{"compound": "amorphous mixed oxide of indium, gallium and zinc in the atomic proportions 1:1:2", "system": "O atom (bonded to 3 In; 3.54 Å from the defect) at interstitial H (charge -1; as H on metal; nearest metals Ga at 1.7 Å, In at 1.9 Å, Zn at 2.8 Å, Zn at 2.9 Å and Zn at 3.2 Å)", "method": "HSE06 on r²SCAN geometries", "remark": "such values missed their lab check; a learned potential made the glass; usually not the lowest form at this charge", "¹⁷O quadrupolar coupling constant C_Q [MHz]": 6.12}
{"compound": "amorphous In-Ga-Zn oxide (In:Ga:Zn = 1:4:1)", "system": "O atom (bonded to 3 Ga; 2.77 Å from the defect) at an O vacancy holding one H (charge -1; as H on metal; the missing O was bonded to 1 In, 1 Ga and 1 Zn; nearest metals Ga at 1.7 Å, In at 2.0 Å, Zn at 2.2 Å, Ga at 3.2 Å and Ga at 3.7 Å)", "method": "HSE06 on r²SCAN geometries", "remark": "such values missed their lab check; a learned potential made the glass; metals trap two of the electrons, and in HSE06 such forms are almost never as stable as charge +1", "¹⁷O quadrupolar coupling constant C_Q [MHz]": 5.85}
{"compound": "amorphous Ga-Zn-O with Ga:Zn = 1:5", "system": "O atom (bonded to 1 Ga and 2 Zn; 2.99 Å from the defect) at interstitial H (charge +1; as a hydroxyl; nearest metals Ga at 2.4 Å, Zn at 2.4 Å, Zn at 2.5 Å, Ga at 2.6 Å and Zn at 2.7 Å)", "method": "LAK on r²SCAN geometries", "remark": "such values missed their lab check; a learned potential made the glass", "¹⁷O quadrupolar coupling constant C_Q [MHz]": 3.25}
{"compound": "melt-quenched amorphous InGaZnO4 (quench rate 3 K/ps)", "system": "O atom (bonded to 1 In and 2 Ga; 3.66 Å from the defect) at an O vacancy (charge +2; the missing O was bonded to 2 In and 2 Zn; nearest metals Zn at 2.1 Å, In at 2.2 Å, In at 2.3 Å, Zn at 2.5 Å and Ga at 2.7 Å)", "method": "LAK on r²SCAN geometries", "remark": "such values missed their lab check; a learned potential made the glass; includes a lasting rearrangement of the glass", "¹⁷O quadrupolar coupling constant C_Q [MHz]": 4.91}
{"compound": "amorphous In-Zn-O with In:Zn = 5:1", "system": "O atom (neighbours In at 2.15 Å (which has 5 O), In at 2.24 Å (6 O), In at 2.37 Å (4 O), In at 2.45 Å (6 O); 3.46 Å from the defect) at an O vacancy holding one H (charge -1; as H on metal; the missing O was bonded to 3 In; nearest metals In at 1.7 Å, In at 1.9 Å, In at 2.3 Å, Zn at 3.0 Å and In at 3.8 Å)", "method": "HSE06 on r²SCAN geometries", "remark": "such values missed their lab check; a learned potential made the glass; it may ionize in a larger cell; metals trap two of the electrons, and in HSE06 such forms are almost never as stable as charge +1", "¹⁷O quadrupolar coupling constant C_Q [MHz]": -3.33, "asymmetry parameter η of the electric field gradient tensor": 0.46}
{"compound": "amorphous In-Ga-O with In:Ga = 1:1", "system": "O atom (bonded to 2 In and 1 Ga; 2.51 Å from the defect) at an O vacancy (charge 0; the missing O was bonded to 1 In and 2 Ga; nearest metals Ga at 1.5 Å, Ga at 1.7 Å, In at 2.3 Å, In at 3.5 Å and In at 3.6 Å)", "method": "LAK on r²SCAN geometries", "remark": "such values missed their lab check; a learned potential made the glass", "¹⁷O quadrupolar coupling constant C_Q [MHz]": 5.26}
{"compound": "amorphous In-Ga-Zn oxide (In:Ga:Zn = 3:2:1)", "system": "O atom (bonded to 2 In and 1 Ga; 3.59 Å from the defect) at an O vacancy (charge +2; the missing O was bonded to 1 In and 2 Ga; nearest metals Ga at 1.9 Å, Ga at 2.1 Å, In at 2.1 Å, In at 3.3 Å and Ga at 3.5 Å)", "method": "r2SCAN", "remark": "such values missed their lab check; a learned potential made the glass; includes a lasting rearrangement of the glass; the sign means little, as η is near 1", "¹⁷O quadrupolar coupling constant C_Q [MHz]": 4.06, "asymmetry parameter η of the electric field gradient tensor": 1}
{"compound": "amorphous mixed oxide of indium, gallium and zinc in the atomic proportions 2:3:1", "system": "O atom (bonded to 1 In, 2 Ga and 1 Zn at 1.98 to 2.45 Å), defect-free, quenched sample 6", "method": "r2SCAN", "remark": "such values missed their lab check; a learned potential made the glass", "¹⁷O quadrupolar coupling constant C_Q [MHz]": -1.49, "asymmetry parameter η of the electric field gradient tensor": 0.61}
{"compound": "amorphous Ga-Zn-O with Ga:Zn = 5:1", "system": "O atom (bonded to 3 Ga; 2.94 Å from the defect) at an O vacancy holding two H (charge 0; as two H on metals; the missing O was bonded to 3 Ga; nearest metals Ga at 1.7 Å, Ga at 1.9 Å, Ga at 2.3 Å, Ga at 3.3 Å and Ga at 3.4 Å)", "method": "r2SCAN", "remark": "such values missed their lab check; a learned potential made the glass", "¹⁷O quadrupolar coupling constant C_Q [MHz]": 6.21, "asymmetry parameter η of the electric field gradient tensor": 0.47}
{"compound": "amorphous In-Ga-O with In:Ga = 1:5", "system": "O atom (bonded to 1 In and 1 Ga; 2.79 Å from the defect) at an O vacancy holding one H (charge +1; as H on metal; the missing O was bonded to 4 Ga; nearest metals Ga at 1.9 Å, Ga at 2.2 Å, Ga at 2.3 Å, Ga at 2.5 Å and Ga at 3.3 Å)", "method": "r2SCAN", "remark": "such values missed their lab check; a learned potential made the glass", "¹⁷O quadrupolar coupling constant C_Q [MHz]": 5.32, "asymmetry parameter η of the electric field gradient tensor": 0.56}
{"compound": "amorphous In-Ga-O with In:Ga = 2:1", "system": "O atom (bonded to 3 In and 1 Ga; 3.89 Å from the defect) at an O vacancy (charge 0; the missing O was bonded to 2 In and 1 Ga; nearest metals In at 1.7 Å, Ga at 1.9 Å, In at 2.4 Å, In at 3.4 Å and In at 3.4 Å)", "method": "LAK on r²SCAN geometries", "remark": "such values missed their lab check; a learned potential made the glass; it may ionize in a larger cell", "¹⁷O quadrupolar coupling constant C_Q [MHz]": -3.35}
{"compound": "amorphous In-Zn oxide (In:Zn = 1:5)", "system": "O atom (bonded to 3 In and 1 Zn; 3.87 Å from the defect) at an O vacancy holding two H (charge +2; as one H on metal and a hydroxyl; the missing O was bonded to 2 In and 2 Zn; nearest metals Zn at 1.9 Å, Zn at 1.9 Å, In at 2.6 Å, In at 2.9 Å and Zn at 3.3 Å)", "method": "LAK on r²SCAN geometries", "remark": "such values missed their lab check; a learned potential made the glass", "¹⁷O quadrupolar coupling constant C_Q [MHz]": -2.41}
{"compound": "amorphous mixed oxide of indium, gallium and zinc in the atomic proportions 1:3:2", "system": "O atom (bonded to 1 In, 1 Ga and 1 Zn at 1.88 to 2.08 Å), defect-free, quenched sample 8", "method": "HSE06 on r²SCAN geometries", "remark": "such values missed their lab check; a learned potential made the glass", "¹⁷O quadrupolar coupling constant C_Q [MHz]": 3.02}
{"compound": "amorphous mixed oxide of indium, gallium and zinc in the atomic proportions 5:1:3", "system": "O atom (bonded to 1 In and 3 Zn; 2.85 Å from the defect) at an O vacancy (charge 0; the missing O was bonded to 2 In and 2 Zn; nearest metals Zn at 1.5 Å, In at 1.9 Å, In at 2.0 Å, Zn at 2.9 Å and Zn at 3.5 Å)", "method": "r2SCAN", "remark": "such values missed their lab check; a learned potential made the glass; the structure isn't a minimum in HSE06", "¹⁷O quadrupolar coupling constant C_Q [MHz]": 3.03, "asymmetry parameter η of the electric field gradient tensor": 0.41}
{"compound": "amorphous In-Ga-Zn oxide (In:Ga:Zn = 1:1:4)", "system": "O atom (bonded to 1 In, 1 Ga and 2 Zn; 3.22 Å from the defect) at interstitial H (charge -1; as a hydroxyl; nearest metals Zn at 2.5 Å, In at 2.6 Å, Zn at 2.9 Å, In at 2.9 Å and Zn at 3.4 Å)", "method": "HSE06 on r²SCAN geometries", "remark": "such values missed their lab check; a learned potential made the glass; metals trap two of the electrons, and in HSE06 such forms are almost never as stable as charge +1; includes a lasting rearrangement of the glass; the sign means little, as η is near 1", "¹⁷O quadrupolar coupling constant C_Q [MHz]": -1.99}
{"compound": "amorphous In-Zn-O with In:Zn = 1:3", "system": "O atom (bonded to 4 Zn; 3.26 Å from the defect) at an O vacancy holding one H (charge +1; as H on metal; the missing O was bonded to 2 In and 2 Zn; nearest metals Zn at 1.9 Å, Zn at 2.2 Å, In at 2.4 Å, In at 2.4 Å and Zn at 3.1 Å)", "method": "LAK on r²SCAN geometries", "remark": "such values missed their lab check; a learned potential made the glass", "¹⁷O quadrupolar coupling constant C_Q [MHz]": -1.56}
{"compound": "amorphous Ga-Zn oxide (Ga:Zn = 1:1)", "system": "O atom (bonded to 3 Ga at 1.83 to 2.11 Å), defect-free, quenched sample 7", "method": "r2SCAN", "remark": "such values missed their lab check; a learned potential made the glass", "¹⁷O quadrupolar coupling constant C_Q [MHz]": 5.23, "asymmetry parameter η of the electric field gradient tensor": 0.38}
{"compound": "amorphous In-Ga-O with In:Ga = 1:2", "system": "O atom (bonded to 1 In and 2 Ga; 2.45 Å from the defect) at interstitial H (charge -1; as H on metal; nearest metals In at 1.8 Å, In at 2.0 Å, Ga at 2.7 Å, Ga at 2.9 Å and Ga at 3.0 Å)", "method": "LAK on r²SCAN geometries", "remark": "such values missed their lab check; a learned potential made the glass; usually not the lowest form at this charge; the sign means little, as η is near 1", "¹⁷O quadrupolar coupling constant C_Q [MHz]": -3.99}
{"compound": "amorphous In-Zn-O with In:Zn = 2:1", "system": "O atom (bonded to 3 In and 1 Zn; 2.70 Å from the defect) at interstitial H (charge -1; as H on metal; nearest metals Zn at 1.7 Å, In at 1.9 Å, In at 2.7 Å, In at 3.1 Å and In at 3.2 Å)", "method": "HSE06 on r²SCAN geometries", "remark": "such values missed their lab check; a learned potential made the glass; usually not the lowest form at this charge", "¹⁷O quadrupolar coupling constant C_Q [MHz]": 3.92}
{"compound": "amorphous mixed oxide of indium, gallium and zinc in the atomic proportions 5:1:6", "system": "O atom (bonded to 3 In and 1 Zn at 1.98 to 2.30 Å), defect-free, quenched sample 6", "method": "r2SCAN", "remark": "such values missed their lab check; a learned potential made the glass; the sign means little, as η is near 1", "¹⁷O quadrupolar coupling constant C_Q [MHz]": 1.48, "asymmetry parameter η of the electric field gradient tensor": 1}
{"compound": "amorphous Ga2O3", "system": "O atom (bonded to 4 Ga; 3.84 Å from the defect) at an O vacancy (charge +2; the missing O was bonded to 3 Ga; nearest metals Ga at 1.6 Å, Ga at 2.1 Å, Ga at 2.2 Å, Ga at 3.1 Å and Ga at 3.3 Å)", "method": "r2SCAN", "remark": "such values missed their lab check; a learned potential made the glass; includes a lasting rearrangement of the glass; the sign means little, as η is near 1", "¹⁷O quadrupolar coupling constant C_Q [MHz]": -3.16, "asymmetry parameter η of the electric field gradient tensor": 0.96}
{"compound": "amorphous Ga-Zn-O with Ga:Zn = 2:1", "system": "O atom (bonded to 2 Ga and 1 Zn; 3.06 Å from the defect) at interstitial H (charge +1; as a hydroxyl; nearest metals Ga at 2.3 Å, Zn at 2.6 Å, Zn at 2.6 Å, Ga at 3.0 Å and Zn at 3.3 Å)", "method": "HSE06 on r²SCAN geometries", "remark": "such values missed their lab check; a learned potential made the glass", "¹⁷O quadrupolar coupling constant C_Q [MHz]": 5.02}
{"compound": "amorphous mixed oxide of indium, gallium and zinc in the atomic proportions 2:1:3", "system": "O atom (bonded to 2 In and 2 Zn at 1.97 to 2.15 Å), defect-free, quenched sample 7", "method": "HSE06 on r²SCAN geometries", "remark": "such values missed their lab check; a learned potential made the glass", "¹⁷O quadrupolar coupling constant C_Q [MHz]": 2.14}
{"compound": "amorphous mixed oxide of indium, gallium and zinc in the atomic proportions 1:3:6", "system": "O atom (bonded to 1 Ga and 2 Zn; 3.50 Å from the defect) at an O vacancy (charge +2; the missing O was bonded to 1 Ga and 3 Zn; nearest metals Zn at 2.0 Å, Zn at 2.5 Å, Zn at 2.8 Å, Zn at 2.8 Å and Ga at 3.0 Å)", "method": "LAK on r²SCAN geometries", "remark": "such values missed their lab check; a learned potential made the glass; includes a lasting rearrangement of the glass", "¹⁷O quadrupolar coupling constant C_Q [MHz]": 5.51}